ζ-dimanganese nitride by PET-OMat-S (machine-learned potential) => V/N 9.8 Å3/atom